DFT results

We ran HSE06 on HgS4SnZn2 (#25) and found that its density of states within about 0.4 eV of the Fermi level is 0.128 states/eV per atom.
When CsRbSc2Se4 (#187) is calculated with HSE06, the theoretical band gap is 2.33 eV.
When MoO8W3 (#25) is calculated with rVV10, the electron effective mass is 0.67 electron masses.
We ran HSE06 on Hf3O8Sn (#121) (+1.2% isotropic strain within the (001) plane) and found that its theoretical smallest direct gap is 5.367 eV.
We ran r2SCAN on F3Li3MoS3 (#146) and found that its electron effective mass is 1.01 electron masses.
We ran r2SCAN on Fe3Ge (Pm-3m) (-2% uniaxial strain along [111]) (remark: without LO-TO splitting) and found that its highest zone-center phonon is 306 cm⁻¹.
When CdO2Zn (#123) (+3.6% uniaxial strain parallel to [001]) is calculated with vdW-DF2, the lowest optical phonon at the zone centre (negative if imaginary) is -173.7 cm⁻¹.
We ran WC on Br3KRb2 (#164) and found that its volume is 38.8 Å³ per atom.